Simulation summary

At the vdW-DF-cx level, tetragonal BST50 (BaSrTi₂O₆) (P4/mmm) (+1.5% shear strain between [110] and [001]) (remark: doubtful: the result may have an error that comes from the set-up or the analysis) shows an effective mass of electrons of 0.57 m_e.

According to CHGNet 0.3.0 (machine-learned potential), tetragonal NaO₄I (I4₁/a) (+1.2% uniaxial strain along [110]) has a lowest ω_opt(Γ) (< 0 if imaginary) of 68.16 cm⁻¹.

At the SevenNet-0 (machine-learned potential) level, hexagonal Bi₂ScAlO₆ (P-6m2) shows an enthalpy of formation of -2.2 eV atom⁻¹.

According to DFT-PBE, rhombohedral Al₂NP (R3m) (+1.5% biaxial strain in the (0001) plane, other dimensions held) has an avg. NN distance rNN of 2.054 Å, a smallest first-neighbour distance of nitrogen of 1.916 Å and a maximum first-shell bond length around nitrogen of 2.107 Å.